Simulation summary

According to r²SCAN+rVV10, the etch step (*Si)2(*SiI)SiI + H2O(g) + H2O(g) → (*Si)2(*SiI)Si(OH) + HI(g) + H2O(g) (H2O replacing I, with a second H2O as the proton's relay) on Si(100)-(2×1), with one I on each dimer atom (1.18 nm² cell) (remark: includes the strain of a crowded layer) has a difference in outward supercell dipole between the transition state and the starting surface (TS minus surface) of -0.17 e Å, a net charge on the reacting Si atom at the transition state from Hirshfeld population analysis of 0.14 e, a net charge on the reacting I atom at the transition state from Hirshfeld population analysis of -0.31 e and a Δμ per cell along the outward normal (final minus initial surface, any gaseous product removed) of 0.01 e Å.